Simulation summary

non-crystalline InGaZnO$_{4}$ formed by cooling at 3 kelvin per picosecond, pristine by LAK on r2SCAN geometries (remark: such values missed their lab check, which had only other elements; a learned potential made the glass) → ¹¹⁵In ⟨abs(C_Q)⟩ (mean over 8 quenched cells) 204 MHz, mean absolute ¹¹⁵In quadrupolar coupling constant C_Q (minimum of 8 quenched samples) 179 MHz, upper end of the range of mean ¹¹⁵In C_Q magnitudes across 8 quenched samples 225 MHz, 1σ configurational spread of the mean ¹¹⁵In quadrupole coupling magnitude C_Q among 8 quenched configurations 14 MHz